First-principles data

AlPdGa (P-6m2) / DFT (PBEsol) / DOS within ~0.2 eV of EF: 0.352 states/eV per atom / ⟨vF⟩: 6.924 10⁵ m/s / polarization-averaged intraband plasma energy: 5.887 eV / Drude ħω_p (ab-plane component): 6.003 eV / ωp ∥ c: 5.648 eV / orientationally averaged ρλ figure of merit: 11.84 10⁻¹⁶ Ω m²
Ru5Ge (P2/m), -1% uniaxial strain parallel to [010] / SOGGA / DOS within ~0.2 eV of EF: 1.057 states/eV per atom / strain energy per atom: 1.103 meV/atom / longitudinal stress in uniaxial tension (+) or compression (−): -2.526 GPa
AlTiTa (P4/nmm) / SG4 / DOS within ~0.2 eV of EF: 0.982 states/eV per atom
VRh (P2/m), biaxial ε∥ = -1%, (001) plane / r2SCAN+SOC / DOS within ~0.2 eV of EF: 0.678 states/eV per atom / strain energy per atom: 3.937 meV/atom / avg. in-plane stress (+ = tension): -4.771 GPa
TaWS2Se2 (P3m1), biaxial ε∥ = +1%, (0001) plane / HSEsol / DOS within ~0.2 eV of EF: 0.356 states/eV per atom
RhPt4Al5 (P4/mmm), in the unit cell of RhNi4Al5 / DFT-LDA / DOS within ~0.2 eV of EF: 0.373 states/eV per atom
CoSi (Immm), +2.25% shear strain between [010] and [001] / AM05 / DOS within ~0.2 eV of EF: 0.556 states/eV per atom / ⟨vF⟩: 3.023 10⁵ m/s
Cu3Al5 (P2/m) / DFT (r2SCAN) / DOS within ~0.2 eV of EF: 0.272 states/eV per atom
Y3Pt2CuAl3 (P-62m) / HISS / DOS within ~0.2 eV of EF: 0.450 states/eV per atom
La2NiCuC (P4/mmm) / HISS (remark: doubtful: a missing or small moment may come from starting with too little spin, or none) / DOS within ~0.2 eV of EF: 0.640 states/eV per atom
Ta2Si3C4Ge (I-4m2), biaxial ε∥ = -4.5%, (110) plane / DFT (PBEsol) / DOS within ~0.2 eV of EF: 0.537 states/eV per atom / avg. in-plane stress (+ = tension): -10.49 GPa
Fe2PtPd (P4/mmm), (001)-plane biaxial strain: +2.4%, cell clamped out of plane / DFT (r2SCAN) / DOS within ~0.2 eV of EF: 0.674 states/eV per atom / ⟨vF⟩: 4.271 10⁵ m/s / spin polarization near EF: -64.78 % / largest on-site spin moment: 3.347 μB / strain energy per atom: 20.70 meV/atom / avg. in-plane stress (+ = tension): 9.358 GPa
TaNiSi (F-43m), at a pressure of 15 GPa / WC / DOS within ~0.2 eV of EF: 0.698 states/eV per atom / ⟨vF⟩: 3.999 10⁵ m/s
Ti3InAl2 (P4/mmm) / vdW-DF3-opt1 / DOS within ~0.2 eV of EF: 0.866 states/eV per atom
Y2CuSn (P4/mmm) / WC / DOS within ~0.2 eV of EF: 0.913 states/eV per atom / ⟨vF⟩: 2.885 10⁵ m/s
Ti2SiC (P4/mmm), +1% uniaxial strain parallel to [100] / hybrid DFT (HSE06) / DOS within ~0.2 eV of EF: 0.103 states/eV per atom / strain energy per atom: 1.148 meV/atom / longitudinal stress in uniaxial tension (+) or compression (−): 2.788 GPa
MnCo2Al (Fm-3m), +2.4% biaxial strain in the (111) plane / AM05 / DOS within ~0.2 eV of EF: 0.601 states/eV per atom / ⟨vF⟩: 1.544 10⁵ m/s / spin polarization near EF: 71.31 % / largest on-site spin moment: 2.662 μB / strain energy per atom: 17.86 meV/atom / avg. in-plane stress (+ = tension): 10.57 GPa
Zr2Ir3Cd2 (R-3m), -1.2% uniaxial strain parallel to [1-100] / DFT (r2SCAN) / DOS within ~0.2 eV of EF: 0.472 states/eV per atom / strain energy per atom: 1.416 meV/atom / longitudinal stress in uniaxial tension (+) or compression (−): -2.002 GPa
Ta3VW4 (Cmmm) / hybrid DFT (HSE06) / DOS within ~0.2 eV of EF: 0.643 states/eV per atom
FeGa2Si (P63/mmc), biaxial ε∥ = -3.6%, (0001) plane / HISS / DOS within ~0.2 eV of EF: 0.243 states/eV per atom / strain energy per atom: 53.92 meV/atom / avg. in-plane stress (+ = tension): -19.70 GPa
La2Ag2SiZn (P3m1), in the unit cell of La2Ag2SiSn / r2SCAN+SOC / DOS within ~0.2 eV of EF: 0.910 states/eV per atom
YCuMnGe2 (I-4m2), +1.5% [110] uniaxial strain, lateral dimensions fixed / hybrid DFT (HSE06) / DOS within ~0.2 eV of EF: 0.310 states/eV per atom / spin polarization near EF: -45.98 % / largest on-site spin moment: 4.094 μB / strain energy per atom: 1.973 meV/atom / longitudinal stress in uniaxial tension (+) or compression (−): 2.256 GPa
dicobalt silicide (Co2Si) (P63/mmc) / PBEsol+SOC / DOS within ~0.2 eV of EF: 0.893 states/eV per atom
YZrAl4 (F-43m) / SOGGA11 / DOS within ~0.2 eV of EF: 0.392 states/eV per atom
VRhSb (F-43m) / r2SCAN+SOC / DOS within ~0.2 eV of EF: 0.690 states/eV per atom / largest on-site spin moment: 1.265 μB / maximum absolute site-resolved orbital moment m_orb: 0.022 μB
SrAgSi3 (I4mm), +1.2% biaxial strain in the (110) plane / PBEsol+D3(BJ) / DOS within ~0.2 eV of EF: 0.226 states/eV per atom / strain energy per atom: 2.273 meV/atom / avg. in-plane stress (+ = tension): 1.611 GPa
Si2GeSn (P3m1), at 0.5 GPa / OFR2 / DOS within ~0.2 eV of EF: 0.098 states/eV per atom
CaZn2SiAs (I4mm) / WC / DOS within ~0.2 eV of EF: 0.320 states/eV per atom
HfTiIr2Au2Ga2 (P-4m2) / DFT (r2SCAN) / DOS within ~0.2 eV of EF: 0.432 states/eV per atom
FePt2Ni (P4/mmm) / DFT-LDA / DOS within ~0.2 eV of EF: 1.085 states/eV per atom / ⟨vF⟩: 2.834 10⁵ m/s / spin polarization near EF: -54.71 % / largest on-site spin moment: 2.936 μB
NbW2S4Te2 (Cm), at a pressure of 3 GPa / BEEF-vdW / DOS within ~0.2 eV of EF: 0.451 states/eV per atom
Ge3Sn (P3m1) / optB88-vdW / DOS within ~0.2 eV of EF: 0.109 states/eV per atom